Compound, Symmetry, Method, Remark, Result
"Fm3̄m NaBr(110)/I4/mmm Na₂HgO₂(110), fit 2", -, r2SCAN+rVV10, -, work of separation 0.416 J/m²; shortest distance across 2.36 Å; interface dipole 0.480 eV
ScTaNi₂Al₂, Cmc2₁, r2SCAN, -, volume 14.5 Å³/atom
Cmcm Nb₂B₃(010)/P4₂/mnm ZnF₂(110), -, r2SCAN+rVV10, -, shortest distance across 2.15 Å; interface dipole -1.00 eV
Pnma Pt₂Ge₃(100)/I4₁/a NbO₂(100), -, r2SCAN+rVV10, this method failed a lab check: work of separation, work of separation 1.14 J/m²